orthorhombic Hf7ZrC2N2 (Pmm2) by MACE-MPA-0 (machine-learned potential) -> volume 16.1 Å³ per atom
trigonal GaAlPAs (P3m1), (0001) plane strained biaxially by +1.5% by WC -> volume 22.4 Å³ per atom
orthorhombic Ti6CrOsRu4 (Immm) by PET-OMat-S (machine-learned potential) -> volume 14.5 Å³ per atom
monoclinic C4H6Te4 (P21/c) by HSE06+D3(BJ) -> volume 14.2 Å³ per atom